Relaxed structures from a DFT study of one Cs atom on free-standing monolayer 1H-MoSe2 with one Mo vacancy

They can include metastable forms and reference structures, such as a clean host or a free molecule. Learned potentials proposed many of the starting structures, and made any amorphous part.

A slab (CsMo26Se54, net moment 1 μB), relaxed in r2SCAN+rVV10:
81
Lattice="14.8664 8.5831 0 -14.8664 8.5831 0 0 0 17" pbc="T T F"
Se -8.253 4.763 5.427
Se -4.94 4.75 5.436
Se 4.943 4.764 5.436
Se -9.941 7.626 5.425
Se -6.622 7.613 5.43
Se -3.314 7.629 5.432
Se -0.001 7.641 5.435
Se 3.307 7.644 5.424
Se 6.605 7.624 5.422
Se 9.896 7.604 5.408
Se -8.287 10.479 5.434
Se -4.986 10.467 5.418
Se -1.665 10.476 5.418
Se 1.659 10.487 5.418
Se 4.971 10.493 5.419
Se 8.292 10.489 5.427
Se -6.635 13.332 5.418
Se -3.358 13.292 5.389
Se -0.004 13.326 5.396
Se 3.316 13.343 5.402
Se -1.686 16.108 5.392
Se -3.218 1.879 5.47
Se 3.263 1.917 5.463
Se -1.645 4.799 5.459
Se 1.654 4.799 5.46
Se 1.565 16.222 5.477
Se 0.018 1.869 5.627
Mo -1.702 14.22 7.034
Mo -4.922 2.845 7.096
Mo -1.585 2.928 7.142
Mo 4.944 2.859 7.104
Mo -6.603 5.707 7.089
Mo -3.316 5.739 7.101
Mo 6.6 5.716 7.084
Mo 0.002 5.763 7.118
Mo 3.318 5.759 7.098
Mo 11.56 8.504 7.072
Mo -11.571 8.588 7.096
Mo -8.276 8.568 7.088
Mo -4.975 8.575 7.087
Mo -1.66 8.588 7.089
Mo 1.657 8.596 7.087
Mo 4.961 8.592 7.081
Mo 8.26 8.575 7.076
Mo -6.626 11.429 7.083
Mo -3.333 11.414 7.076
Mo -0.004 11.431 7.069
Mo 3.314 11.444 7.075
Mo 6.623 11.438 7.081
Mo -4.976 14.279 7.068
Mo 1.659 14.262 7.059
Mo 4.946 14.299 7.08
Mo 1.671 2.937 7.163
Se -1.62 16.174 8.622
Se 1.548 16.233 8.643
Se -9.932 7.613 8.746
Se -6.622 7.614 8.745
Se 6.61 7.629 8.737
Se 9.898 7.597 8.729
Se 11.62 10.437 8.735
Se -8.267 10.475 8.747
Se -4.978 10.477 8.744
Se -1.661 10.493 8.737
Se 1.655 10.503 8.736
Se 4.966 10.497 8.737
Se 8.279 10.479 8.739
Se -6.62 13.338 8.738
Se -3.333 13.321 8.731
Se -0.016 13.344 8.711
Se 6.605 13.342 8.738
Se 3.299 13.35 8.74
Se -4.952 4.752 8.754
Se -1.661 4.838 8.78
Se 4.958 4.776 8.754
Se 1.676 4.856 8.787
Se -3.318 7.646 8.751
Se 0 7.67 8.758
Se 3.315 7.662 8.751
Se -11.564 10.481 8.776
Se 0.031 2.11 8.896
Cs 14.768 8.608 11.611

A slab (CsMo26Se54, net moment 3 μB), relaxed in r2SCAN+rVV10:
81
Lattice="14.8664 8.5831 0 -14.8664 8.5831 0 0 0 17" pbc="T T F"
Se -3.294 1.901 5.434
Se 3.281 1.901 5.435
Se -8.251 4.763 5.424
Se -4.953 4.768 5.423
Se -1.652 4.8 5.408
Se 1.64 4.8 5.408
Se 4.94 4.768 5.423
Se 8.238 4.763 5.424
Se -9.896 7.614 5.409
Se -6.607 7.628 5.42
Se -3.309 7.641 5.42
Se -0.006 7.649 5.424
Se 3.296 7.642 5.419
Se 6.594 7.627 5.42
Se 9.883 7.614 5.408
Se -8.274 10.488 5.423
Se -4.971 10.49 5.42
Se -1.66 10.503 5.423
Se 1.647 10.503 5.423
Se 4.957 10.49 5.42
Se 8.261 10.488 5.423
Se -3.337 13.345 5.408
Se 3.324 13.345 5.408
Se -0.006 13.372 5.435
Se -0.005 1.882 5.508
Se -13.246 7.647 5.507
Se 13.233 7.645 5.509
Mo -4.958 2.862 7.084
Mo -1.672 2.928 7.083
Mo 1.66 2.929 7.083
Mo 4.945 2.862 7.084
Mo -9.903 5.717 7.082
Mo -6.602 5.722 7.08
Mo -3.305 5.739 7.081
Mo -0.006 5.742 7.082
Mo 3.293 5.739 7.08
Mo 6.589 5.722 7.08
Mo 9.89 5.717 7.082
Mo -11.507 8.566 7.083
Mo -8.256 8.576 7.081
Mo -4.962 8.586 7.079
Mo -1.661 8.598 7.08
Mo 1.649 8.598 7.08
Mo 4.949 8.586 7.079
Mo 8.243 8.576 7.081
Mo 11.494 8.566 7.083
Mo -6.622 11.439 7.08
Mo -3.324 11.444 7.081
Mo 3.311 11.444 7.08
Mo 6.609 11.439 7.08
Mo -0.007 11.451 7.084
Mo -1.707 14.263 7.083
Mo 1.693 14.264 7.083
Se -3.296 1.903 8.732
Se -0.006 1.903 8.658
Se 3.285 1.903 8.733
Se -8.25 4.763 8.737
Se -4.953 4.771 8.738
Se 4.941 4.772 8.738
Se 8.237 4.763 8.737
Se -13.227 7.636 8.658
Se -6.605 7.628 8.739
Se -3.31 7.642 8.739
Se 3.297 7.642 8.739
Se 6.593 7.628 8.739
Se 13.215 7.636 8.657
Se -0.006 7.651 8.737
Se -8.27 10.487 8.738
Se -4.971 10.489 8.739
Se -1.663 10.501 8.738
Se 1.649 10.501 8.739
Se 4.958 10.489 8.739
Se 8.257 10.486 8.738
Se -0.006 13.369 8.733
Se -1.656 4.805 8.754
Se 1.643 4.805 8.754
Se -9.89 7.614 8.754
Se 9.877 7.614 8.754
Se -3.341 13.34 8.754
Se 3.327 13.34 8.754
Cs -0.015 0.008 11.592

A slab (CsMo26Se54, net moment 1 μB), relaxed in r2SCAN+rVV10:
81
Lattice="14.8664 8.5831 0 -14.8664 8.5831 0 0 0 17" pbc="T T F"
Se 3.296 1.919 5.42
Se -4.937 4.744 5.418
Se -8.254 4.765 5.417
Se -1.64 4.804 5.419
Se 1.671 4.825 5.411
Se 4.956 4.772 5.415
Se -9.931 7.626 5.409
Se -6.615 7.611 5.414
Se -3.308 7.631 5.414
Se 6.606 7.631 5.413
Se 9.891 7.601 5.414
Se 0.005 7.652 5.413
Se 3.312 7.656 5.408
Se -8.269 10.477 5.414
Se -4.977 10.468 5.407
Se -1.657 10.485 5.412
Se 1.66 10.501 5.412
Se 4.969 10.503 5.412
Se 8.291 10.487 5.417
Se -6.626 13.334 5.411
Se -3.346 13.301 5.403
Se -0.011 13.343 5.411
Se 3.301 13.364 5.405
Se -3.217 1.859 5.453
Se 0.051 1.952 5.48
Se -1.669 16.133 5.455
Se 1.547 16.265 5.497
Mo -4.916 2.839 7.079
Mo -1.569 2.917 7.086
Mo 1.694 2.945 7.085
Mo 4.958 2.863 7.076
Mo -6.597 5.706 7.073
Mo -3.305 5.732 7.075
Mo 6.603 5.72 7.072
Mo 0.011 5.76 7.079
Mo 3.322 5.762 7.074
Mo 11.56 8.486 7.079
Mo -11.555 8.599 7.076
Mo -8.267 8.569 7.072
Mo -4.968 8.572 7.072
Mo -1.654 8.588 7.073
Mo 1.66 8.601 7.072
Mo 4.961 8.598 7.071
Mo 8.254 8.578 7.072
Mo -6.62 11.428 7.072
Mo -3.33 11.409 7.072
Mo 0 11.437 7.072
Mo 6.626 11.442 7.072
Mo 3.313 11.454 7.071
Mo -1.703 14.221 7.07
Mo -4.98 14.276 7.073
Mo 1.646 14.282 7.071
Mo 4.949 14.307 7.072
Se 1.556 16.26 8.646
Se -3.225 1.86 8.71
Se 3.306 1.917 8.737
Se -4.94 4.749 8.732
Se -8.255 4.765 8.727
Se -1.644 4.817 8.739
Se 1.676 4.838 8.746
Se 4.959 4.776 8.733
Se -9.925 7.623 8.736
Se -6.614 7.612 8.73
Se -3.309 7.635 8.731
Se 6.604 7.631 8.729
Se 9.881 7.597 8.733
Se 0.005 7.658 8.735
Se 3.314 7.659 8.735
Se -8.265 10.477 8.731
Se -4.976 10.468 8.735
Se -1.657 10.485 8.731
Se 1.661 10.501 8.73
Se 4.968 10.502 8.729
Se 8.285 10.485 8.731
Se -6.627 13.333 8.732
Se -3.347 13.3 8.74
Se -0.01 13.341 8.729
Se 3.302 13.362 8.736
Se -1.698 16.122 8.719
Se 0.05 2.02 8.751
Cs -0.127 0.072 11.597

A slab (CsMo26Se54, net moment 1 μB), relaxed in r2SCAN+rVV10:
81
Lattice="14.8664 8.5831 0 -14.8664 8.5831 0 0 0 17" pbc="T T F"
Cs 0.017 0.064 5.369
Se 13 7.507 8.02
Se -3.252 1.907 8.223
Se 8.22 4.748 8.206
Se -8.237 4.766 8.228
Se -4.935 4.766 8.229
Se 4.941 4.768 8.239
Se -9.89 7.631 8.244
Se -6.594 7.617 8.229
Se -3.292 7.633 8.23
Se 0.009 7.639 8.235
Se 3.299 7.642 8.233
Se 6.583 7.625 8.22
Se 9.834 7.609 8.185
Se -8.27 10.484 8.235
Se -4.974 10.469 8.216
Se -1.644 10.494 8.21
Se 1.661 10.503 8.22
Se 4.97 10.492 8.228
Se 8.274 10.496 8.219
Se -3.374 13.29 8.174
Se 3.349 13.337 8.223
Se 0.018 13.394 8.195
Se 3.291 1.908 8.267
Se -1.635 4.786 8.252
Se 1.658 4.776 8.263
Se -13.177 7.619 8.257
Se 0.014 1.853 8.365
Mo 9.875 5.701 9.844
Mo 11.522 8.534 9.808
Mo -1.73 14.301 9.785
Mo -4.929 2.853 9.877
Mo -1.598 2.887 9.916
Mo 1.673 2.889 9.949
Mo 4.957 2.865 9.906
Mo -9.884 5.714 9.891
Mo -6.588 5.712 9.89
Mo -3.299 5.736 9.894
Mo 0.008 5.747 9.91
Mo 6.599 5.719 9.884
Mo 3.312 5.75 9.903
Mo -11.521 8.592 9.923
Mo -8.23 8.576 9.894
Mo -4.95 8.578 9.886
Mo -1.642 8.6 9.884
Mo 1.653 8.605 9.89
Mo 4.954 8.59 9.889
Mo 8.232 8.583 9.871
Mo -6.614 11.439 9.88
Mo -3.317 11.421 9.864
Mo 3.318 11.441 9.885
Mo 6.626 11.444 9.884
Mo 0.004 11.473 9.858
Mo 1.715 14.336 9.858
Se -1.597 16.242 11.297
Se -8.237 4.759 11.55
Se -4.936 4.751 11.548
Se 8.254 4.764 11.535
Se -13.165 7.634 11.542
Se -3.292 7.645 11.547
Se 6.604 7.629 11.544
Se 9.895 7.613 11.499
Se 11.604 10.436 11.512
Se -4.956 10.488 11.539
Se -1.641 10.52 11.528
Se 1.641 10.525 11.537
Se 4.969 10.497 11.545
Se 8.281 10.485 11.536
Se -3.321 13.346 11.493
Se -0.018 13.431 11.472
Se 3.32 13.35 11.541
Se 0.022 2 11.631
Se -1.651 4.799 11.565
Se 1.668 4.817 11.578
Se 4.96 4.779 11.557
Se -9.867 7.618 11.559
Se -6.586 7.617 11.552
Se 0.003 7.661 11.555
Se 3.302 7.659 11.556
Se -11.544 10.492 11.586
Se -8.247 10.487 11.552
